Computed values

NTa (P-6m2), indium interstitial migration by RPBE on r2SCAN geometries (remark: not checked against measurements) -> migration barrier (within the (001) plane) 3.99 eV, upper bound on the migration barrier (in all three dimensions) 4.21 eV, solution energy at the highest saddle (against bulk In) 18.31 eV, energy of the true interstitial above the lowest form, where it takes a host atom's site 0.97 eV, migration barrier as a true interstitial, never resting on a host atom's site 3.19 eV
4H-SiC(0001), with one H on each top Si atom, etch step (*C)3Si• + XeF2(g) → (*C)3SiF + XeF(g) (the dangling bond taking F from XeF2), 0.98 nm² cell by r2SCAN+rVV10 (remark: on the hexagonally stacked one of this polytype's two terraces) -> change in the cell's outward dipole (after the step, with any gaseous product gone, from the surface before the step) -0.10 e Å
Ir(Me-amd)(CO)2 + NH2 → Ir(CH3NC(CH2)NCH3)(CO)2 + NH3 in the gas phase, Me-amd: N,N'-dimethylacetamidinate by PBE0-D3(BJ)//ωB97X-D3(BJ) (remark: the same calculation in ωB97M-V missed its lab check on activation energies) -> activation enthalpy at 298 K (from separated reactants, doublet path) 11.5 kJ/mol
product complex of the gas-phase ligand exchange BHCl2 + BH3 → BH2Cl + BH2Cl, singlet by PW6B95-D3(BJ)//ωB97X-D3(BJ) (remark: not checked against measurements) -> enthalpy at 298 K relative to the separated reactants -105.1 kJ/mol
hexagonal La2O3, germanium-nitrogen pair (Ge_La–N_O), charge 0, at a 4-fold site of O, C1 but nearly Cs symmetry, local vibrational mode: the highest of 2 found about its light atoms, mainly a stretch of Ge-N by PBEsol at r2SCAN's lattice (remark: its lab check passed, but had no case like this) -> harmonic wavenumber 740 cm-1
NbSi2 (P6_222), K in solid solution, rich limits set by the pure elements or spontaneous vacancies, ignoring other compounds by r2SCAN (remark: this method missed its lab check) -> equilibrium activation energy of diffusion by Si vacancies, from its most stable site (Nb-rich) 1.72 eV, equilibrium activation energy of diffusion by Si vacancies, from its most stable site (Si-rich) 3.06 eV
dissociation of adsorbed SiICH3 into adsorbed CH3 and SiI on the (110) surface of tetragonal MoSi2, Mo/Si-terminated by harmonic transition-state theory on r2SCAN+rVV10//rev-vdW-DF2 (remark: the same calculation in rev-vdW-DF2 missed its lab check on barriers) -> log10 of the forward rate constant in s⁻¹ (200 °C) -6.5, log10 of the forward rate constant in s⁻¹ (300 °C) -3.1, log10 of the forward rate constant in s⁻¹ (400 °C) -0.7, log10 of the backward rate constant in s⁻¹ (300 °C, per site at unit coverages) 0.5
sapphire (Al2O3), carbon-gallium pair (C_O–Ga_Al), charge +3, C1 symmetry, local vibrational mode: the 2nd highest of 2, an asymmetric O-C-O stretch by r2SCAN (remark: its lab check passed, but had no case like this) -> harmonic wavenumber 959 cm-1, harmonic wavenumber (¹³C in place of ¹²C at the defect's C) 939 cm-1, harmonic wavenumber (¹⁸O in place of ¹⁶O at an O 1.43 Å from the defect's C) 947 cm-1
monoclinic HfO2 (P2_1/c), fluorine-strontium pair (F_O–Sr_Hf), charge 0, spin 1/2, on the O site with 3 Hf at a mean 2.08 Å, about C1 symmetry, nucleus: O with 1 O at 2.09 Å and 4 Hf at 2.19 to 2.43 Å, 2.09 Å from the atom with the most spin by HSE06 (remark: this charge is never the stable one) -> principal ¹⁷O hyperfine value (smallest in size) -13.2 MHz, principal ¹⁷O hyperfine value (middle in size) -14.3 MHz, principal ¹⁷O hyperfine value (largest in size) -213 MHz, core-polarization part of the isotropic ¹⁷O hyperfine coupling 56.9 MHz
NiSi2 (Fm-3m), cadmium substituting for silicon (Cd_Si), rich limits set by the pure elements or spontaneous vacancies, ignoring other compounds by r2SCAN (remark: not checked against measurements) -> solution energy (Ni-rich, Cd from bulk Cd) 0.43 eV, solution energy (Si-rich, Cd from bulk Cd) 0.60 eV
RuSi (Pm-3m), under a constant hydrostatic pressure of 8 GPa, in tension along [100], other stresses relaxed, stress and strain counted from the hydrostatic state by r2SCAN -> volume change (at 1% tensile strain) 0.6 %, volume change (at 2.5% tensile strain) 1.4 %, volume change (at 5% tensile strain) 2.8 %, volume change (at 7.5% tensile strain) 3.9 %, volume change (at 8.8% tensile strain) 4.3 %
the reaction MoH2Cp2* → MoH2(Cp)* + (Cp)* on Mo(110) by r2SCAN+rVV10//rev-vdW-DF2 (remark: the same calculation in rev-vdW-DF2 missed its lab check; an adsorbate's ring lies on the surface, and has nearly left its metal; it probably has a faster way to split) -> activation barrier from the adsorbed reactant 0.30 eV
a-InGaO (In:Ga = 1:1), O atom (bonded to 2 In and 1 Ga; 2.88 Å from the defect) at an O vacancy holding two H (charge 0; as two H on metals; the missing O was bonded to 3 Ga; nearest metals Ga at 1.6 Å, Ga at 2.1 Å, Ga at 2.4 Å, In at 3.3 Å and Ga at 3.4 Å) by HSE06 on r2SCAN geometries (remark: such values missed their lab check; a learned potential made the glass; includes a lasting rearrangement of the glass) -> quadrupole coupling C_Q of ¹⁷O 5.99 MHz
vertical stack of monolayer ZrSe2 (top) and polar monolayer CuBiP2Se6 (bottom), √3×√3 on 1×1 cells, rotated by 30°, the polar layer strained to fit, the polar layer's dipole away from ZrSe2, which lies on its side without the Cu by r2SCAN+rVV10 (remark: not checked against measurements) -> valence band offset (ZrSe2's edge minus the polar layer's) 0.064 eV, valence band edge of ZrSe2 relative to the vacuum below the polar layer -5.625 eV, conduction band offset (ZrSe2's edge minus the polar layer's) -0.751 eV, conduction band edge of ZrSe2 relative to the vacuum below the polar layer -4.774 eV
orthorhombic Hf0.5Zr0.5O2 between W(001) electrodes with 6.0 more O per nm², La on Zr's site (2.7 Å into the orthorhombic Hf0.5Zr0.5O2 from the electrode's outer plane that the polarization points towards; nearest its centre are La at 0.0 Å, O at 2.3 Å and O at 2.4 Å) in a stack by PBEsol on r2SCAN geometries (remark: atoms' shifts narrowly missed their lab check; one small model of the interface; the stack has a lower, rebuilt form; includes a wider rearrangement of the stack) -> initial-state Hf 4f binding-energy shift caused by the defect (one atom 3.7 Å from the defect's centre) 0.32 eV, initial-state O 1s binding-energy shift caused by the defect (one atom 3.8 Å from the defect's centre) -0.01 eV
wurtzite AlN, calcium-vacancy pair (Ca_Al–Vac_Al), net spin 1 μB at charge -1 and 2 μB at charge -2, in a metastable form at charge -2 by HISS (remark: the pair isn't bound at some charges; this method missed its lab check) -> transition level above valence band (-1/-2) 4.72 eV, transition level below conduction band (-1/-2) 1.90 eV
the reaction Rh(acac)(cod)* → Rh(cod)* + acac* on Rh(100), acac: acetylacetonate, cod: 1,5-cyclooctadiene by rev-vdW-DF2 (remark: this method missed its lab check) -> activation barrier from the adsorbed reactant 0.53 eV, energy of the transition state relative to the gas-phase reactant -2.74 eV
Pt (Fm-3m), free-standing 1.13 nm thick (111) film, 5 atomic layers, with 7.5 Cl atoms/nm² adsorbed in an ordered layer on the top face by RPBE on rescaled PBEsol geometries (remark: not checked against measurements; the adsorbed atoms are so close that they probably repel and overlap) -> adsorption energy per Cl atom (against ½ Cl2, negative if bound, without zero-point energy) -0.59 eV
amorphous In-Ga-Zn oxide (In:Ga:Zn = 3:1:1), O atom (bonded to 3 In; 3.46 Å from the defect) at an O vacancy (charge +2; the missing O was bonded to 3 In and 1 Zn; nearest metals In at 2.5 Å, In at 2.6 Å, Zn at 2.7 Å, In at 2.9 Å and In at 3.4 Å) by LAK on r2SCAN geometries (remark: such values missed their lab check; a learned potential made the glass) -> quadrupole coupling C_Q of ¹⁷O 5.82 MHz
hydroxyl-covered monoclinic ZrO2(-111) with a bridging OH density of 4.5 × 10¹⁴ cm⁻², C atom (bonded to 3 H and In; 3.5 Å above the adsorbate-free surface's top heavy atom) of intact adsorbed InMe3, coverage 0.75 per nm² by HSE06 ΔSCF on r2SCAN+rVV10 geometries (remark: not checked against measurements; a bond of the surface opens) -> core-level C 1s binding-energy shift (relative to C bonded to 3 H and In in gaseous InMe3) -1.48 eV
polar Pca2₁ phase of ZrO2 with 6.25 cat.% V and N on 3.12% of anion sites, stress-free, one quasi-random Zr30V2O62N2 cell by r2SCAN+rVV10 -> mean Bader charge of V 2.19 e, mean Bader charge of Zr 2.69 e, mean Bader charge of O -1.33 e, mean Bader charge of N -1.18 e
α-cristobalite SiO2(101) with 4.9 NH2 per nm², etch step (*O)3Si(NH2) + HF(g) → (*O)2SiF(NH2) + *OH (HF breaking the Si-O back bond, with a neighbouring group of the surface as the proton's relay), 1.63 nm² cell by r2SCAN+rVV10 (remark: the surface is metastable, as it has a lower form) -> zero-point correction to the activation barrier (from the adsorbed state) 0.03 eV, zero-point correction to the transition-state energy (relative to the separated reactants) 0.10 eV, zero-point correction to the adsorption energy before reaction 0.07 eV, zero-point correction to the reaction energy (from the separated reactants to the product) 0.07 eV
crystalline Si(110) with a nitrided SiO2 overlayer, O atom (bonded to 2 Si at 1.62 Å with an angle of 128°; 3.1 Å from the defect's centre; 2.1 Å into the amorphous SiO2 from the interface) at an N dangling bond (backed by two Si) with O in place of the N (charge 0; 0.1 Å into the amorphous SiO2 from the interface) in a stack by HSE06 (remark: one small model of the interface) -> intrinsic-atomic-orbital (IAO) charge of O (ground state) -0.92 e
interstitial oxygen in amorphous In2O3, mean over 6 sites with 3 In around the defect's anion by HSE06 (remark: a learned potential made the glass; not checked against measurements; it may sooner change its charge at most sites; a lower hop is often missed) -> lowest single-hop barrier (charge -2, the spare oxide ion moves on) 0.69 eV
Sc-doped orthorhombic Pbcn Hf0.75Zr0.25O2 with 12.5% of cation sites doped and charge-compensating O vacancies on 3.12% of O sites, stress-free, one quasi-random Hf21Zr7Sc4O62 cell by HSE06 on r2SCAN+rVV10 geometries (remark: not checked against measurements) -> energy relative to the polar Pca21 phase 37.8 meV per formula unit
Al2Sc (Fd-3m), free-standing 0.36 nm thick (110) film, 3 atomic layers, both faces Al-terminated, 300 K, current along [1-10] by RPBE on rescaled r2SCAN geometries (remark: not checked against measurements) -> ballistic conductance per width (Fermi level shifted by -0.2 eV) 5.43 G₀/nm, ballistic conductance per width (Fermi level shifted by -0.1 eV) 4.80 G₀/nm, ballistic conductance per width (Fermi level shifted by +0.1 eV) 2.89 G₀/nm, ballistic conductance per width (Fermi level shifted by +0.2 eV) 2.38 G₀/nm
a-InGaO (In:Ga = 1:2), O atom (bonded to 2 In and 2 Ga; 3.16 Å from the defect) at an O vacancy (charge 0; the missing O was bonded to 3 Ga; nearest metals Ga at 1.4 Å, Ga at 1.6 Å, Ga at 2.3 Å, In at 3.2 Å and In at 3.7 Å) by LAK on r2SCAN geometries (remark: such values missed their lab check; a learned potential made the glass; includes a lasting rearrangement of the glass) -> quadrupole coupling C_Q of ¹⁷O 3.14 MHz
Al2Pt (Fm-3m), interstitial nitrogen (N_i), under 1 bar each of NH3 and H2, if no compound forms by r2SCAN+rVV10 on rescaled r2SCAN geometries (remark: not checked against measurements; the lowest interstitial has a host atom off its site, which may take a high barrier to reach; in the undisturbed crystal it would dissolve less, bind to vacancies much more strongly and perhaps move faster; beyond the dilute limit, so only a formal value) -> log10 of the solubility in N atoms per host atom (800 °C) -1.6
wurtzite ZnS alloyed with Mg at 33.3% of the cation sites, stress-free, one quasi-random Zn32Mg16S48 cell, single domain by r2SCAN+rVV10 (remark: not checked against measurements) -> elastic constant C11 113 GPa, elastic constant C12 58 GPa, elastic constant C13 48 GPa, elastic constant C33 128 GPa, elastic constant C44 24 GPa
amorphous In-Ga-Zn oxide (In:Ga:Zn = 2:3:1), Ga atom (bonded to 4 O; 2.50 Å from the defect) at interstitial H (charge -1; as a hydroxyl; nearest metals Ga at 2.5 Å, In at 2.7 Å, In at 2.8 Å, In at 3.0 Å and Ga at 3.0 Å) by r2SCAN (remark: not checked against measurements; a learned potential made the glass; it may ionize in a larger cell; metals trap two of the electrons, and in HSE06 such forms are almost never as stable as charge +1; without the cell's charged background, about 0.2 eV higher per unit of positive charge; with the core hole its sign may differ) -> initial-state Ga 1s binding-energy shift (relative to its element's mean in the defect-free film) -0.34 eV, initial-state Ga 1s binding-energy shift (relative to the same atom without the defect) 0.17 eV
RhSi (Pnma), cobalt interstitial migration, axes b < a < c by PBEsol on r2SCAN geometries (remark: not checked against measurements) -> migration barrier (along [010]) 1.88 eV, migration barrier (within the (100) plane) 2.75 eV, migration barrier (in all three dimensions) 2.75 eV, solution energy at the highest saddle (against bulk Co) 3.50 eV
boundary diffusion of Pt along the commensurate (coincidence) Cu(111)/3C-SiC(111) interface, Si termination, matched at 13:9 surface cells, rotated by 13.9°, SiC strained by -1.4% and -1.4% by r2SCAN (remark: this method missed its lab check; an idealized interface) -> migration barrier of the pair of substitutional Pt and a vacancy on Cu sites (along [-101]) 1.13 eV, migration barrier of the pair of substitutional Pt and a vacancy on Cu sites (along [1-21]) 1.13 eV